Calculations on O₁₆Si₄TiZr₃ (C2) with rigid-ion Morse (force field) yield an elastic-constant Debye temperature TD of 721.3 K.